{"formula": "Mg2CdSe3", "sg": "#36", "xc": "G0W0 with spin-orbit coupling", "computed band-gap energy [eV]": 3.50}
{"formula": "K2GdCl5", "sg": "#62", "xc": "HSE06", "computed band-gap energy [eV]": 6.11}
{"formula": "BaIn2As2", "sg": "#10", "xc": "HSE06", "computed band-gap energy [eV]": 0.63}
{"formula": "LiOH·H2O", "sg": "#12", "xc": "optB86b-vdW", "computed band-gap energy [eV]": 4.86}
{"formula": "Dy2GeO5", "sg": "#15", "xc": "HSE06", "remark": "4f levels left out", "computed band-gap energy [eV]": 5.78}
{"formula": "Ba2Sc2O5", "sg": "#55", "xc": "HSE06", "computed band-gap energy [eV]": 4.17}
{"formula": "β-tin(II) selenide", "xc": "HSE06", "computed band-gap energy [eV]": 0.48, "experiment": "SnSe (Pnma): band gap 0.9 eV (approximate)"}
{"formula": "HgSnS3", "sg": "Cmc21", "xc": "HSE06+D3", "computed band-gap energy [eV]": 0.65}